DFT results

DFT (PBEsol) predicts that In1 La1 Si1 Zn2 (#107) has a density of states within about 0.2 eV of the Fermi level of 0.360 states/eV per atom, a Drude plasma energy (mean over directions) of 3.617 eV, a Drude plasma energy (in the basal plane) of 3.925 eV, a Drude plasma energy (along c) of 2.905 eV, a resistivity times mean free path, ρλ (mean over directions) of 22.43 10⁻¹⁶ Ω m² and a resistivity times mean free path, ρλ (in the basal plane) of 19.60 10⁻¹⁶ Ω m².

SevenNet-0 (machine-learned potential) gives Hf3C2N (P-3m1) a lowest optical phonon at the zone centre (negative if imaginary) of 85.51 cm⁻¹.

DFT (PBEsol) gives Ca1 Ir2 Rh2 Y1 (#44) an energy of formation of -0.60 eV/atom.

HSE06 hybrid DFT predicts that Pd2In3 (P-3m1) (+1% uniaxial strain along [11-20]) has a volume of 20.1 Å³/atom.

DFT (PBEsol) gives TiCu2Ga (F-43m) an elastic constant C44 of 88.23 GPa, a Drude plasma energy (mean over directions) of 4.334 eV, a resistivity times mean free path, ρλ (mean over directions) of 11.37 10⁻¹⁶ Ω m² and a Poisson's ratio (Hill average) of 0.360.

DFT (PBEsol) gives Be1 Hg3 S1 Te3 (#160) a bulk modulus of 47 GPa.

DFT-LDA gives Ag1 Ga1 Y2 (#225) a volume of 21.9 Å³/atom.

SevenNet-0 (machine-learned potential) predicts that Al1 F4 Ga1 In2 O4 (#8) has a volume of 14.0 Å³/atom.

HSE03 gives Cr4 V1 Zr1 (#216) a bulk modulus of 230 GPa.

r2SCAN meta-GGA gives Hf1 Ta2 W3 (#35) (at the lattice parameters of TiTa$_2$W$_3$) a density of states within about 0.2 eV of the Fermi level of 0.834 states/eV per atom, a Drude plasma energy (mean over directions) of 6.027 eV and a resistivity times mean free path, ρλ (mean over directions) of 8.209 10⁻¹⁶ Ω m².

DFT (PBEsol) predicts that Rh1 V1 Zn1 (#129) (-3% biaxial (001) strain at constant perpendicular cell length) has an energy relative to the unstrained cell of 36.28 meV/atom and a mean in-plane stress, positive in tension of -15.82 GPa.

HSE06 hybrid DFT predicts that Al2 As3 In4 P3 (#156) (at a pressure of 4 GPa) has a calculated smallest direct gap of 1.693 eV.

DFT (PBEsol) gives Al1 Mg1 Zr2 (#65) a phonon-limited resistivity at 300 K of 26.9 μΩ cm.

HSE06 hybrid DFT predicts that Cl1 Cs1 O2 (#63) has a calculated band gap of 4.16 eV.

HSE06 hybrid DFT gives Ag3 Pt5 (#38) an energy of formation of 0.03 eV/atom.

r2SCAN meta-GGA gives Al1 N4 Sc1 Y2 (#166) a mean electron mass of 0.29 m_e.

PET-OMAD-S (machine-learned potential) gives TiSiC2 (Pmn21) a volume of 11.6 Å³/atom.

HSE06 hybrid DFT predicts that SrC2 (C2/c) (on the lattice of BaC2) has a calculated band gap of 4.00 eV.

HSE06 hybrid DFT gives Cd2 Cs2 Po2 S1 (#12) (+3% uniaxial deformation along [001]) a volume of 40.8 Å³/atom.

HSE06 hybrid DFT predicts that Au1 C4 Cs2 N4 Rb1 (#9) has a mean electron mass of 1.27 m_e.

DFT (PBEsol) predicts that Ir4 Ni1 (#166) (biaxial ε$_∥$ = -1%, (0001) plane) has a lowest optical phonon at the zone centre (negative if imaginary) of 69.47 cm⁻¹.

HSE12s predicts that Ag3 Pd1 Zr4 (#123) has a calculated band gap of 0.00 eV.

SevenNet-0 (machine-learned potential) gives Al1 Pt1 Zr1 (#194) an energy of formation of -0.98 eV/atom.

DFT-LDA gives wolframite-type magnesium molybdate (remark: doubtful: it includes the strain energy of another functional's geometry) an energy of formation of -2.69 eV/atom. In the lab, MgMoO4 (C2/m) shows a formation enthalpy of -329.9 kcal/mol (298 K).

r2SCAN meta-GGA predicts that Ag1 Al2 Li1 Se1 Te3 (#8) (remark: doubtful) has a mean electron mass of 0.27 m_e.

HSE06 hybrid DFT gives F1 H2 Rb1 Sr1 (#123) a calculated smallest direct gap of 3.745 eV.

RS-DDH predicts that CsZn2BO3Cl2 (R32) (-0.5% biaxial strain in the (0001) plane) has a calculated band gap of 7.72 eV.

mTASK predicts that MgGa2SnN4 (I-42m) has a hole mass (harmonic mean over directions) of 0.423 m_e.

GFN1-xTB (tight binding) gives Ga5 P4 Sb1 (#44) a bulk modulus of 66 GPa.

r2SCAN meta-GGA predicts that Ge2N2O (Cmc21) (+0.8% biaxial strain in the (001) plane) (remark: without LO-TO splitting) has a top optical phonon of 909 cm-1.

evGW0@r2SCAN gives aluminum nitride (AlN) (#216) (biaxial ε$_∥$ = +1%, (001) plane) a calculated band gap of 5.11 eV. In the lab, unstrained AlN (zincblende, F-43m) shows a band gap of 5.4 eV (indirect).

HSE12s gives Mg4RhAu (P4/mmm) a density of states within about 0.2 eV of the Fermi level of 0.210 states/eV per atom.